Relaxed structures from a DFT study of these cases:
- a 2-atom Co cluster on bare rutile TiO2(110)
- a single Co adatom on bare rutile TiO2(110)
- a 3-atom Co cluster on bare rutile TiO2(110)
- a 4-atom Co cluster on bare rutile TiO2(110)
- a 5-atom Co cluster on bare rutile TiO2(110)
- a 6-atom Co cluster on bare rutile TiO2(110)

They can include metastable forms and reference structures, such as a clean host or a free molecule. Learned potentials proposed many of the starting structures, and made any amorphous part.

A slab (Co5H12O78Ti36, net moment 9.2 μB), relaxed in r2SCAN+rVV10 with the first 54 atoms held:
131
Lattice="10.9719 0 0 3.3121 10.4601 0 0 0 28.6" pbc="T T F"
H 0.693 0.504 2
H 3.074 2.247 2
H 5.455 3.991 2
H 7.836 5.734 2
H 10.216 7.477 2
H 12.597 9.221 2
H 6.2 1.511 2.433
O 2.484 1.582 2.391
O 4.865 3.325 2.391
H 8.581 3.255 2.433
H 10.962 4.998 2.433
O 7.245 5.068 2.391
H 2.371 6.741 2.433
O 9.626 6.812 2.391
H 4.751 8.485 2.433
O 12.007 8.555 2.391
H 7.132 10.228 2.433
O 3.415 10.298 2.391
O 6.676 0.872 3.001
O 9.057 2.615 3.001
O 11.438 4.358 3.001
O 2.846 6.102 3.001
O 5.227 7.845 3.001
O 7.608 9.588 3.001
Ti 0 0 4.27
Ti 5.486 0 4.27
O 9.032 0.152 4.27
O 4.321 1.591 4.27
Ti 2.381 1.743 4.27
Ti 7.867 1.743 4.27
O 11.413 1.895 4.27
O 6.701 3.335 4.27
Ti 4.761 3.487 4.27
Ti 10.247 3.487 4.27
O 2.821 3.639 4.27
O 9.082 5.078 4.27
Ti 1.656 5.23 4.27
Ti 7.142 5.23 4.27
O 5.202 5.382 4.27
O 11.463 6.822 4.27
Ti 4.037 6.973 4.27
Ti 9.523 6.973 4.27
O 7.583 7.125 4.27
O 2.871 8.565 4.27
Ti 6.417 8.717 4.27
Ti 11.903 8.717 4.27
O 9.964 8.869 4.27
O 5.252 10.308 4.27
O 6.676 0.872 5.538
O 9.057 2.615 5.538
O 11.438 4.358 5.538
O 2.846 6.102 5.538
O 5.227 7.845 5.538
O 7.608 9.588 5.538
O 2.4 1.729 6.289
O 4.797 3.482 6.285
O 7.152 5.211 6.29
O 9.547 6.96 6.3
O 11.928 8.701 6.311
O 3.329 10.439 6.307
Ti 1.226 0.889 7.436
Ti 10.711 7.817 7.445
O 8.649 0.694 7.533
O 11.018 2.44 7.541
Ti 3.645 2.635 7.461
O 2.419 4.193 7.538
Ti 8.302 6.048 7.468
O 9.573 9.402 7.533
Ti 13.114 9.578 7.468
Ti 6.704 0.858 7.584
O 4.744 1.016 7.577
O 7.122 2.751 7.578
Ti 11.456 4.348 7.619
Ti 5.965 4.359 7.562
O 9.515 4.508 7.554
O 4.81 5.949 7.577
Ti 2.859 6.088 7.628
O 11.884 6.255 7.561
O 7.185 7.672 7.551
O 3.288 8.005 7.565
Ti 7.622 9.562 7.6
O 5.684 9.755 7.566
Ti 9.07 2.609 7.652
Ti 5.236 7.852 7.67
O 2.339 1.755 8.819
O 4.731 3.502 8.777
O 7.202 5.217 8.801
O 9.572 6.956 8.851
O 11.924 8.713 8.873
O 3.319 10.446 8.865
O 6.771 0.779 9.521
O 7.657 9.504 9.549
O 9.103 2.583 9.551
O 11.449 4.343 9.564
O 2.828 6.12 9.555
O 5.22 7.906 9.575
Ti 2.365 1.704 10.601
Ti 9.581 6.983 10.626
Ti 3.324 10.432 10.645
O 4.276 1.519 10.655
Ti 4.79 3.428 10.7
Ti 7.174 5.29 10.736
O 5.241 5.397 10.726
Ti 11.943 8.71 10.653
O 6.704 3.312 10.752
Ti 8.854 10.386 10.77
Ti 7.913 1.721 10.938
Ti 4.041 6.971 10.887
O 7.705 7.164 10.928
O 9.071 0.111 11.049
O 11.405 1.823 11.004
O 2.792 3.535 11.009
Ti 10.339 3.465 10.957
Ti 1.656 5.231 11.001
O 11.506 6.864 11.035
O 2.872 8.568 11.041
O 10.036 8.84 11.029
O 5.215 10.306 11.008
O 9.156 5.155 11.074
Ti 6.456 8.726 11.068
O 6.55 1.078 12.082
O 8.965 2.758 12.12
O 11.468 4.334 12.105
O 3.023 5.887 12.117
O 5.369 7.617 12.128
O 7.582 9.775 12.112
Co 4.579 1.384 12.661
Co 5.79 5.588 12.728
Co 6.157 3.233 12.784
Co 3.83 3.942 12.781
Co 8.186 4.527 12.822

A slab (Co5H12O78Ti36, net moment 9.6 μB), relaxed in r2SCAN+rVV10 with the first 54 atoms held:
131
Lattice="10.9719 0 0 3.3121 10.4601 0 0 0 28.6" pbc="T T F"
H 0.693 0.504 2
H 3.074 2.247 2
H 5.455 3.991 2
H 7.836 5.734 2
H 10.216 7.477 2
H 12.597 9.221 2
H 6.2 1.511 2.433
O 2.484 1.582 2.391
O 4.865 3.325 2.391
H 8.581 3.255 2.433
H 10.962 4.998 2.433
O 7.245 5.068 2.391
H 2.371 6.741 2.433
O 9.626 6.812 2.391
H 4.751 8.485 2.433
O 12.007 8.555 2.391
H 7.132 10.228 2.433
O 3.415 10.298 2.391
O 6.676 0.872 3.001
O 9.057 2.615 3.001
O 11.438 4.358 3.001
O 2.846 6.102 3.001
O 5.227 7.845 3.001
O 7.608 9.588 3.001
Ti 0 0 4.27
Ti 5.486 0 4.27
O 9.032 0.152 4.27
O 4.321 1.591 4.27
Ti 2.381 1.743 4.27
Ti 7.867 1.743 4.27
O 11.413 1.895 4.27
O 6.701 3.335 4.27
Ti 4.761 3.487 4.27
Ti 10.247 3.487 4.27
O 2.821 3.639 4.27
O 9.082 5.078 4.27
Ti 1.656 5.23 4.27
Ti 7.142 5.23 4.27
O 5.202 5.382 4.27
O 11.463 6.822 4.27
Ti 4.037 6.973 4.27
Ti 9.523 6.973 4.27
O 7.583 7.125 4.27
O 2.871 8.565 4.27
Ti 6.417 8.717 4.27
Ti 11.903 8.717 4.27
O 9.964 8.869 4.27
O 5.252 10.308 4.27
O 6.676 0.872 5.538
O 9.057 2.615 5.538
O 11.438 4.358 5.538
O 2.846 6.102 5.538
O 5.227 7.845 5.538
O 7.608 9.588 5.538
O 2.394 1.727 6.301
O 4.786 3.478 6.289
O 7.187 5.237 6.294
O 9.533 6.957 6.311
O 11.915 8.701 6.309
O 3.324 10.444 6.308
Ti 3.613 2.626 7.428
Ti 13.083 9.557 7.445
O 8.637 0.688 7.544
Ti 1.208 0.854 7.459
O 4.742 1.035 7.546
O 11.026 2.432 7.535
O 2.437 4.183 7.535
Ti 6.031 4.391 7.456
Ti 10.676 7.795 7.497
O 9.566 9.423 7.548
O 5.665 9.752 7.544
Ti 6.696 0.868 7.623
Ti 9.079 2.596 7.632
O 7.13 2.766 7.562
Ti 11.458 4.348 7.579
O 9.512 4.502 7.587
O 4.808 5.937 7.55
Ti 2.864 6.096 7.623
Ti 8.357 6.097 7.588
O 11.89 6.251 7.561
O 7.183 7.683 7.574
Ti 5.237 7.837 7.633
O 3.282 8.001 7.555
Ti 7.629 9.586 7.579
O 4.753 3.465 8.821
O 7.136 5.209 8.8
O 2.386 1.733 8.857
O 9.57 6.991 8.853
O 11.928 8.718 8.875
O 3.326 10.455 8.868
O 6.706 0.86 9.547
O 9.119 2.529 9.548
O 11.503 4.302 9.516
O 2.868 6.1 9.547
O 5.189 7.896 9.547
O 7.598 9.633 9.516
Ti 2.391 1.729 10.63
Ti 4.749 3.457 10.593
Ti 3.323 10.447 10.643
O 9.071 5.021 10.72
Ti 7.065 5.15 10.723
O 7.546 7.102 10.722
Ti 11.929 8.714 10.65
Ti 10.369 3.472 10.818
Ti 9.466 6.91 10.792
Ti 6.462 8.808 10.818
Ti 5.566 0.096 10.927
O 6.626 3.291 10.894
Ti 1.793 5.247 10.927
O 5.16 5.293 10.9
O 9.101 0.131 11.034
O 4.283 1.596 10.984
Ti 7.939 1.756 11.018
O 11.456 1.852 11.021
O 2.837 3.572 10.989
O 11.515 6.873 11.033
Ti 4.092 7.009 11.019
O 2.895 8.607 11.029
O 10.05 8.874 11.036
O 5.245 10.332 11.015
O 6.708 0.884 12.089
O 9.001 2.818 12.109
O 11.405 4.465 12.067
O 2.888 6.101 12.089
O 5.424 7.702 12.109
O 7.72 9.497 12.067
Co 8.606 4.694 12.68
Co 7.093 6.757 12.682
Co 10.717 6.153 12.8
Co 9.121 8.33 12.801
Co 8.887 6.485 14.071

A slab (Co5H12O78Ti36, net moment 9.5 μB), relaxed in r2SCAN+rVV10 with the first 54 atoms held:
131
Lattice="10.9719 0 0 3.3121 10.4601 0 0 0 28.6" pbc="T T F"
H 0.693 0.504 2
H 3.074 2.247 2
H 5.455 3.991 2
H 7.836 5.734 2
H 10.216 7.477 2
H 12.597 9.221 2
H 6.2 1.511 2.433
O 2.484 1.582 2.391
O 4.865 3.325 2.391
H 8.581 3.255 2.433
H 10.962 4.998 2.433
O 7.245 5.068 2.391
H 2.371 6.741 2.433
O 9.626 6.812 2.391
H 4.751 8.485 2.433
O 12.007 8.555 2.391
H 7.132 10.228 2.433
O 3.415 10.298 2.391
O 6.676 0.872 3.001
O 9.057 2.615 3.001
O 11.438 4.358 3.001
O 2.846 6.102 3.001
O 5.227 7.845 3.001
O 7.608 9.588 3.001
Ti 0 0 4.27
Ti 5.486 0 4.27
O 9.032 0.152 4.27
O 4.321 1.591 4.27
Ti 2.381 1.743 4.27
Ti 7.867 1.743 4.27
O 11.413 1.895 4.27
O 6.701 3.335 4.27
Ti 4.761 3.487 4.27
Ti 10.247 3.487 4.27
O 2.821 3.639 4.27
O 9.082 5.078 4.27
Ti 1.656 5.23 4.27
Ti 7.142 5.23 4.27
O 5.202 5.382 4.27
O 11.463 6.822 4.27
Ti 4.037 6.973 4.27
Ti 9.523 6.973 4.27
O 7.583 7.125 4.27
O 2.871 8.565 4.27
Ti 6.417 8.717 4.27
Ti 11.903 8.717 4.27
O 9.964 8.869 4.27
O 5.252 10.308 4.27
O 6.676 0.872 5.538
O 9.057 2.615 5.538
O 11.438 4.358 5.538
O 2.846 6.102 5.538
O 5.227 7.845 5.538
O 7.608 9.588 5.538
O 2.4 1.731 6.285
O 4.786 3.479 6.289
O 7.169 5.225 6.302
O 9.537 6.959 6.31
O 11.914 8.698 6.305
O 3.331 10.448 6.299
Ti 13.115 9.582 7.439
O 8.644 0.698 7.548
Ti 1.233 0.883 7.474
Ti 3.583 2.603 7.479
Ti 5.964 4.346 7.46
O 4.809 5.932 7.546
Ti 8.34 6.087 7.484
O 7.188 7.67 7.549
Ti 10.717 7.827 7.477
O 9.573 9.411 7.54
Ti 6.693 0.863 7.6
O 4.746 1.024 7.566
O 11.017 2.444 7.564
Ti 9.073 2.609 7.633
O 7.126 2.768 7.561
O 2.427 4.19 7.552
Ti 11.447 4.354 7.642
O 9.501 4.513 7.563
Ti 2.862 6.095 7.6
O 11.88 6.261 7.552
Ti 5.245 7.837 7.633
O 3.293 8.005 7.562
Ti 7.625 9.573 7.642
O 5.674 9.74 7.577
O 2.393 1.736 8.788
O 4.796 3.496 8.8
O 3.304 10.438 8.835
O 7.162 5.228 8.864
O 9.534 6.964 8.863
O 11.911 8.705 8.858
O 6.716 0.831 9.536
O 2.842 6.121 9.535
O 9.062 2.627 9.564
O 11.426 4.401 9.563
O 5.262 7.816 9.564
O 7.668 9.533 9.563
Ti 4.736 3.445 10.611
Ti 11.903 8.695 10.642
Ti 14.266 10.425 10.613
Ti 2.306 1.666 10.658
Ti 7.21 5.258 10.674
Ti 9.505 6.939 10.669
O 4.303 1.573 10.79
O 2.821 3.598 10.793
Ti 7.978 1.764 10.946
O 11.391 1.812 10.912
Ti 12.65 5.318 10.858
Ti 4.112 7.043 10.945
O 5.189 10.282 10.904
Ti 8.911 10.425 10.858
O 9.046 0.091 10.999
O 6.699 3.361 11.046
Ti 10.282 3.517 11.031
O 5.248 5.342 11.05
O 11.485 6.851 11.04
O 2.839 8.566 10.992
Ti 6.478 8.71 11.031
O 10.02 8.851 11.046
O 9.12 5.088 11.091
O 7.626 7.128 11.098
O 6.612 1.012 12.104
O 9.095 2.596 12.101
O 11.638 4.209 12.126
O 2.982 5.969 12.105
O 5.241 7.86 12.101
O 7.546 9.794 12.125
Co 3.786 1.175 12.759
Co 5.838 2.682 12.844
Co 2.286 3.226 12.761
Co 4.341 4.726 12.846
Co 4.072 2.956 14.186

A slab (Co5H12O78Ti36, net moment 9.2 μB), relaxed in PBEsol with the first 54 atoms held:
131
Lattice="10.9719 0 0 3.3121 10.4601 0 0 0 28.6" pbc="T T F"
H 0.693 0.504 2
H 3.074 2.247 2
H 5.455 3.991 2
H 7.836 5.734 2
H 10.216 7.477 2
H 12.597 9.221 2
H 6.2 1.511 2.433
O 2.484 1.582 2.391
O 4.865 3.325 2.391
H 8.581 3.255 2.433
H 10.962 4.998 2.433
O 7.245 5.068 2.391
H 2.371 6.741 2.433
O 9.626 6.812 2.391
H 4.751 8.485 2.433
O 12.007 8.555 2.391
H 7.132 10.228 2.433
O 3.415 10.298 2.391
O 6.676 0.872 3.001
O 9.057 2.615 3.001
O 11.438 4.358 3.001
O 2.846 6.102 3.001
O 5.227 7.845 3.001
O 7.608 9.588 3.001
Ti 0 0 4.27
Ti 5.486 0 4.27
O 9.032 0.152 4.27
O 4.321 1.591 4.27
Ti 2.381 1.743 4.27
Ti 7.867 1.743 4.27
O 11.413 1.895 4.27
O 6.701 3.335 4.27
Ti 4.761 3.487 4.27
Ti 10.247 3.487 4.27
O 2.821 3.639 4.27
O 9.082 5.078 4.27
Ti 1.656 5.23 4.27
Ti 7.142 5.23 4.27
O 5.202 5.382 4.27
O 11.463 6.822 4.27
Ti 4.037 6.973 4.27
Ti 9.523 6.973 4.27
O 7.583 7.125 4.27
O 2.871 8.565 4.27
Ti 6.417 8.717 4.27
Ti 11.903 8.717 4.27
O 9.964 8.869 4.27
O 5.252 10.308 4.27
O 6.676 0.872 5.538
O 9.057 2.615 5.538
O 11.438 4.358 5.538
O 2.846 6.102 5.538
O 5.227 7.845 5.538
O 7.608 9.588 5.538
O 2.421 1.728 6.287
O 4.798 3.471 6.311
O 7.162 5.202 6.311
O 9.543 6.942 6.287
O 11.964 8.713 6.29
O 3.316 10.414 6.291
Ti 1.166 0.798 7.443
Ti 3.595 2.554 7.439
Ti 8.402 6.074 7.439
Ti 10.809 7.861 7.441
O 11.022 2.453 7.513
O 2.434 4.179 7.525
Ti 5.996 4.317 7.479
O 4.819 5.917 7.526
O 7.196 7.666 7.525
O 9.562 9.418 7.512
O 8.634 0.707 7.562
O 4.745 1.018 7.574
O 7.129 2.762 7.57
Ti 11.476 4.328 7.63
O 9.512 4.509 7.574
Ti 2.884 6.053 7.642
O 11.897 6.239 7.576
Ti 5.273 7.801 7.644
O 3.309 7.979 7.605
Ti 7.636 9.55 7.63
Ti 13.143 9.541 7.62
O 5.689 9.727 7.577
Ti 6.711 0.834 7.651
Ti 9.093 2.577 7.651
O 0.046 0.071 8.776
O 2.41 1.782 8.813
O 9.492 6.967 8.813
O 11.837 8.705 8.775
O 4.79 3.483 8.869
O 7.15 5.211 8.869
O 11.488 4.286 9.549
O 2.939 5.979 9.545
O 5.329 7.728 9.545
O 7.674 9.526 9.549
O 6.685 0.855 9.551
O 9.081 2.611 9.551
O 2.925 8.504 10.42
Ti 2.471 1.719 10.589
Ti 9.531 6.889 10.589
O 9.081 0.097 10.728
Ti 4.805 3.48 10.657
Ti 7.147 5.195 10.657
Ti 11.983 8.586 10.738
Ti 3.425 10.354 10.738
O 11.394 6.705 10.794
O 5.396 10.347 10.793
Ti 7.914 1.687 10.942
Ti 10.287 3.476 10.948
Ti 4.039 6.976 10.851
Ti 8.804 10.425 10.947
O 4.389 1.614 10.999
O 0.626 1.904 11.012
O 6.723 3.318 11.043
O 2.934 3.609 11.049
O 9.051 5.028 10.999
Ti 1.666 5.151 10.985
O 7.589 7.018 11.049
Ti 6.498 8.688 10.986
O 9.911 8.703 11.012
O 5.247 5.334 11.059
O 6.879 0.592 12.117
O 9.273 2.346 12.117
O 11.463 4.33 12.09
O 2.688 6.346 12.107
O 5.053 8.079 12.107
O 7.638 9.563 12.09
Co 12.72 10.111 12.614
Co 10.933 1.274 12.78
Co 10.713 9.148 12.78
Co 12.812 7.888 12.932
Co 3.84 9.352 12.932

A slab (Co5H12O78Ti36, net moment 9.1 μB), relaxed in rev-vdW-DF2 with the first 54 atoms held:
131
Lattice="10.9719 0 0 3.3121 10.4601 0 0 0 28.6" pbc="T T F"
H 0.693 0.504 2
H 3.074 2.247 2
H 5.455 3.991 2
H 7.836 5.734 2
H 10.216 7.477 2
H 12.597 9.221 2
H 6.2 1.511 2.433
O 2.484 1.582 2.391
O 4.865 3.325 2.391
H 8.581 3.255 2.433
H 10.962 4.998 2.433
O 7.245 5.068 2.391
H 2.371 6.741 2.433
O 9.626 6.812 2.391
H 4.751 8.485 2.433
O 12.007 8.555 2.391
H 7.132 10.228 2.433
O 3.415 10.298 2.391
O 6.676 0.872 3.001
O 9.057 2.615 3.001
O 11.438 4.358 3.001
O 2.846 6.102 3.001
O 5.227 7.845 3.001
O 7.608 9.588 3.001
Ti 0 0 4.27
Ti 5.486 0 4.27
O 9.032 0.152 4.27
O 4.321 1.591 4.27
Ti 2.381 1.743 4.27
Ti 7.867 1.743 4.27
O 11.413 1.895 4.27
O 6.701 3.335 4.27
Ti 4.761 3.487 4.27
Ti 10.247 3.487 4.27
O 2.821 3.639 4.27
O 9.082 5.078 4.27
Ti 1.656 5.23 4.27
Ti 7.142 5.23 4.27
O 5.202 5.382 4.27
O 11.463 6.822 4.27
Ti 4.037 6.973 4.27
Ti 9.523 6.973 4.27
O 7.583 7.125 4.27
O 2.871 8.565 4.27
Ti 6.417 8.717 4.27
Ti 11.903 8.717 4.27
O 9.964 8.869 4.27
O 5.252 10.308 4.27
O 6.676 0.872 5.538
O 9.057 2.615 5.538
O 11.438 4.358 5.538
O 2.846 6.102 5.538
O 5.227 7.845 5.538
O 7.608 9.588 5.538
O 2.421 1.719 6.3
O 4.803 3.465 6.321
O 7.167 5.196 6.322
O 9.551 6.94 6.3
O 11.96 8.708 6.306
O 3.322 10.416 6.307
Ti 1.144 0.819 7.476
O 11.024 2.449 7.532
Ti 3.571 2.58 7.456
O 2.438 4.176 7.537
Ti 5.974 4.347 7.5
O 4.822 5.912 7.541
Ti 8.384 6.103 7.456
O 7.198 7.661 7.537
Ti 10.795 7.888 7.476
O 9.565 9.415 7.532
O 8.637 0.703 7.578
O 4.746 1.016 7.601
O 7.131 2.76 7.595
O 9.513 4.507 7.601
O 11.897 6.238 7.607
O 3.309 7.979 7.63
Ti 13.121 9.571 7.645
O 5.689 9.726 7.607
Ti 6.698 0.855 7.686
Ti 9.077 2.596 7.686
Ti 11.461 4.341 7.667
Ti 2.868 6.073 7.674
Ti 5.259 7.822 7.677
Ti 7.628 9.568 7.666
O 0.038 0.065 8.822
O 2.409 1.783 8.849
O 9.49 6.968 8.85
O 11.845 8.71 8.821
O 4.79 3.483 8.903
O 7.151 5.211 8.904
O 6.691 0.849 9.59
O 9.085 2.602 9.59
O 11.495 4.277 9.586
O 2.945 5.969 9.578
O 5.336 7.72 9.578
O 7.68 9.518 9.586
O 2.932 8.495 10.492
Ti 2.467 1.711 10.633
Ti 9.539 6.89 10.633
Ti 4.808 3.471 10.699
Ti 7.155 5.189 10.699
O 9.085 0.091 10.815
O 11.406 6.701 10.828
Ti 11.99 8.583 10.811
Ti 3.425 10.345 10.811
O 5.396 10.334 10.827
Ti 4.051 6.958 10.905
O 4.388 1.606 11.041
Ti 7.915 1.684 11.008
Ti 10.288 3.465 11.005
O 9.059 5.027 11.041
Ti 1.673 5.14 11.038
Ti 6.504 8.678 11.04
Ti 8.813 10.42 11.003
O 0.618 1.892 11.068
O 6.725 3.314 11.089
O 2.934 3.601 11.102
O 5.25 5.329 11.113
O 7.596 7.015 11.102
O 9.925 8.707 11.068
O 6.861 0.611 12.179
O 9.259 2.368 12.18
O 11.465 4.327 12.155
O 2.703 6.326 12.165
O 5.067 8.058 12.165
O 7.639 9.56 12.155
Co 12.733 10.092 12.737
Co 10.978 1.264 12.902
Co 10.707 9.101 12.902
Co 12.787 7.849 13.04
Co 3.884 9.363 13.04

A slab (Co5H12O78Ti36, net moment 7.2 μB), relaxed in PBEsol with the first 54 atoms held:
131
Lattice="10.9719 0 0 3.3121 10.4601 0 0 0 28.6" pbc="T T F"
H 0.693 0.504 2
H 3.074 2.247 2
H 5.455 3.991 2
H 7.836 5.734 2
H 10.216 7.477 2
H 12.597 9.221 2
H 6.2 1.511 2.433
O 2.484 1.582 2.391
O 4.865 3.325 2.391
H 8.581 3.255 2.433
H 10.962 4.998 2.433
O 7.245 5.068 2.391
H 2.371 6.741 2.433
O 9.626 6.812 2.391
H 4.751 8.485 2.433
O 12.007 8.555 2.391
H 7.132 10.228 2.433
O 3.415 10.298 2.391
O 6.676 0.872 3.001
O 9.057 2.615 3.001
O 11.438 4.358 3.001
O 2.846 6.102 3.001
O 5.227 7.845 3.001
O 7.608 9.588 3.001
Ti 0 0 4.27
Ti 5.486 0 4.27
O 9.032 0.152 4.27
O 4.321 1.591 4.27
Ti 2.381 1.743 4.27
Ti 7.867 1.743 4.27
O 11.413 1.895 4.27
O 6.701 3.335 4.27
Ti 4.761 3.487 4.27
Ti 10.247 3.487 4.27
O 2.821 3.639 4.27
O 9.082 5.078 4.27
Ti 1.656 5.23 4.27
Ti 7.142 5.23 4.27
O 5.202 5.382 4.27
O 11.463 6.822 4.27
Ti 4.037 6.973 4.27
Ti 9.523 6.973 4.27
O 7.583 7.125 4.27
O 2.871 8.565 4.27
Ti 6.417 8.717 4.27
Ti 11.903 8.717 4.27
O 9.964 8.869 4.27
O 5.252 10.308 4.27
O 6.676 0.872 5.538
O 9.057 2.615 5.538
O 11.438 4.358 5.538
O 2.846 6.102 5.538
O 5.227 7.845 5.538
O 7.608 9.588 5.538
O 2.391 1.726 6.308
O 4.773 3.469 6.287
O 7.195 5.24 6.286
O 9.531 6.951 6.302
O 11.926 8.709 6.309
O 3.327 10.447 6.316
Ti 3.619 2.607 7.44
Ti 6.036 4.378 7.426
O 8.636 0.691 7.547
Ti 1.218 0.842 7.468
O 11.027 2.439 7.537
O 2.432 4.185 7.541
O 4.805 5.939 7.543
Ti 10.687 7.784 7.48
O 9.57 9.428 7.544
Ti 13.094 9.546 7.457
O 5.673 9.751 7.548
O 4.742 1.028 7.552
Ti 9.087 2.584 7.65
O 7.132 2.762 7.556
Ti 11.469 4.34 7.605
O 9.512 4.501 7.592
Ti 8.374 6.088 7.593
O 11.897 6.251 7.557
O 7.182 7.682 7.578
Ti 5.241 7.831 7.649
O 3.285 7.999 7.557
Ti 7.64 9.574 7.605
Ti 6.703 0.861 7.655
Ti 2.87 6.086 7.654
O 4.748 3.462 8.807
O 7.114 5.194 8.768
O 9.586 7.001 8.816
O 2.385 1.73 8.861
O 11.933 8.721 8.871
O 3.331 10.457 8.872
O 9.126 2.509 9.546
O 11.5 4.326 9.527
O 5.174 7.906 9.544
O 7.622 9.621 9.526
O 6.71 0.86 9.557
O 2.873 6.101 9.557
Ti 2.394 1.732 10.645
Ti 4.741 3.449 10.585
O 9.046 5.001 10.601
O 7.521 7.083 10.605
Ti 7.063 5.15 10.667
Ti 11.953 8.731 10.654
Ti 3.335 10.456 10.655
Ti 10.364 3.494 10.838
Ti 9.465 6.909 10.771
Ti 6.481 8.796 10.836
O 6.608 3.288 10.872
O 5.153 5.276 10.881
Ti 5.587 0.08 10.978
O 4.278 1.588 10.996
Ti 7.937 1.777 11.021
O 11.454 1.858 11.04
O 2.828 3.569 11.002
Ti 1.785 5.272 10.979
Ti 4.112 7 11.021
O 2.918 8.617 11.048
O 5.251 10.328 11.033
O 9.117 0.15 11.053
O 11.556 6.897 11.062
O 10.086 8.905 11.066
O 6.715 0.921 12.104
O 8.938 2.908 12.111
O 11.39 4.477 12.096
O 2.926 6.096 12.105
O 5.491 7.616 12.111
O 7.727 9.478 12.095
Co 8.719 4.827 12.542
Co 7.254 6.825 12.544
Co 10.594 6.171 12.667
Co 9.102 8.206 12.669
Co 8.907 6.498 14.104

A slab (Co5H12O78Ti36, net moment 7.3 μB), relaxed in rev-vdW-DF2 with the first 54 atoms held:
131
Lattice="10.9719 0 0 3.3121 10.4601 0 0 0 28.6" pbc="T T F"
H 0.693 0.504 2
H 3.074 2.247 2
H 5.455 3.991 2
H 7.836 5.734 2
H 10.216 7.477 2
H 12.597 9.221 2
H 6.2 1.511 2.433
O 2.484 1.582 2.391
O 4.865 3.325 2.391
H 8.581 3.255 2.433
H 10.962 4.998 2.433
O 7.245 5.068 2.391
H 2.371 6.741 2.433
O 9.626 6.812 2.391
H 4.751 8.485 2.433
O 12.007 8.555 2.391
H 7.132 10.228 2.433
O 3.415 10.298 2.391
O 6.676 0.872 3.001
O 9.057 2.615 3.001
O 11.438 4.358 3.001
O 2.846 6.102 3.001
O 5.227 7.845 3.001
O 7.608 9.588 3.001
Ti 0 0 4.27
Ti 5.486 0 4.27
O 9.032 0.152 4.27
O 4.321 1.591 4.27
Ti 2.381 1.743 4.27
Ti 7.867 1.743 4.27
O 11.413 1.895 4.27
O 6.701 3.335 4.27
Ti 4.761 3.487 4.27
Ti 10.247 3.487 4.27
O 2.821 3.639 4.27
O 9.082 5.078 4.27
Ti 1.656 5.23 4.27
Ti 7.142 5.23 4.27
O 5.202 5.382 4.27
O 11.463 6.822 4.27
Ti 4.037 6.973 4.27
Ti 9.523 6.973 4.27
O 7.583 7.125 4.27
O 2.871 8.565 4.27
Ti 6.417 8.717 4.27
Ti 11.903 8.717 4.27
O 9.964 8.869 4.27
O 5.252 10.308 4.27
O 6.676 0.872 5.538
O 9.057 2.615 5.538
O 11.438 4.358 5.538
O 2.846 6.102 5.538
O 5.227 7.845 5.538
O 7.608 9.588 5.538
O 2.394 1.722 6.32
O 4.779 3.469 6.3
O 7.191 5.238 6.302
O 9.534 6.953 6.318
O 11.925 8.704 6.322
O 3.33 10.442 6.327
Ti 1.202 0.863 7.488
Ti 3.605 2.626 7.459
Ti 6.024 4.392 7.453
Ti 10.676 7.801 7.51
Ti 13.081 9.563 7.474
O 8.639 0.689 7.57
O 4.743 1.03 7.572
O 11.028 2.435 7.558
O 7.13 2.762 7.583
O 2.434 4.181 7.562
Ti 11.456 4.355 7.62
O 9.511 4.502 7.611
O 4.807 5.935 7.571
Ti 8.361 6.109 7.609
O 11.895 6.251 7.58
O 7.184 7.68 7.599
O 3.285 7.999 7.58
O 9.57 9.424 7.568
Ti 7.626 9.588 7.621
O 5.671 9.75 7.566
Ti 6.693 0.866 7.686
Ti 9.074 2.597 7.678
Ti 2.865 6.097 7.686
Ti 5.232 7.843 7.678
O 4.747 3.463 8.846
O 7.122 5.199 8.813
O 2.384 1.732 8.897
O 9.581 6.999 8.862
O 11.93 8.721 8.908
O 3.329 10.458 8.908
O 6.713 0.847 9.597
O 9.126 2.516 9.585
O 11.5 4.319 9.561
O 2.867 6.1 9.598
O 5.184 7.898 9.586
O 7.62 9.617 9.562
Ti 4.744 3.449 10.629
Ti 2.396 1.73 10.688
O 9.054 5.006 10.69
Ti 7.073 5.153 10.713
O 7.53 7.086 10.694
Ti 11.95 8.726 10.696
Ti 3.333 10.45 10.698
Ti 9.475 6.913 10.825
O 6.618 3.287 10.924
Ti 10.373 3.486 10.878
O 5.157 5.282 10.932
Ti 6.479 8.803 10.879
Ti 5.587 0.079 11.026
O 4.281 1.586 11.049
Ti 1.787 5.268 11.026
O 9.113 0.146 11.101
Ti 7.941 1.776 11.084
O 11.455 1.856 11.092
O 2.83 3.569 11.054
O 11.549 6.887 11.108
Ti 4.114 7.001 11.085
O 2.915 8.61 11.097
O 10.078 8.898 11.114
O 5.252 10.326 11.09
O 11.387 4.478 12.148
O 7.731 9.47 12.149
O 6.712 0.917 12.172
O 8.956 2.885 12.179
O 2.924 6.09 12.172
O 5.477 7.636 12.18
Co 8.702 4.812 12.664
Co 7.238 6.809 12.666
Co 10.588 6.181 12.786
Co 9.113 8.193 12.787
Co 8.899 6.489 14.251
